Crystal	Space group	System	Functional	Remark	Top optical phonon [cm-1]
orthorhombic Ga2AlSb2As	#20	-	r²SCAN	without LO-TO splitting	348
tetragonal RbLiHgTe2	#119	-	PBEsol	without LO-TO splitting	276
tetragonal Ta2W2Co	#139	-	HSE06	not the ground state; without LO-TO splitting	217
AuCu2Al	P21/m	-	EAM (force field)	without LO-TO splitting	280
tetragonal Na2NiCl5	#107	-	PBEsol	doubtful: it relaxed to a cell whose proportions differ from the given one's by over 8%; without LO-TO splitting	373
monoclinic WV3P4	#6	-	PET-OMat-S (machine-learned potential)	without LO-TO splitting	436
α-Mg2V2O7	P21/c	-2% uniaxial strain along [010]	PBEsol	without LO-TO splitting	993
rhombohedral NaClF6	#166	-	PBEsol	without LO-TO splitting	618
trigonal CaCd2P2	#164	-2% (0001) biaxial strain	PBEsol	without LO-TO splitting	269
Pb3ZnS3Se	R3m	-	PET-OMAD-S (machine-learned potential)	without LO-TO splitting	246
rhombohedral LaAlAs2O6	#148	-	MACE-MPA-0 (machine-learned potential)	without LO-TO splitting	709
orthorhombic Na2H11PO8	#31	-	r²SCAN+D3(BJ)	without LO-TO splitting	3592